Crystal  Symmetry  Functional  Remark  PdCoO2–PdCuO2 mixing energy (R-3m endmembers as reference) [meV atom⁻¹]
Co1 Cu1 O4 Pd2  P2/m, monoclinic  r2SCAN  doubtful: the reference from which the result counts may be unsound  -18.80